DFT results

CuInSnTe2Se2 in P1, no. 1 was studied in DFT-PBEsol, where its mixing energy relative to CuInSnTe4 and CuInSnSe4 in the I-4 structure equals 4.626 meV/atom.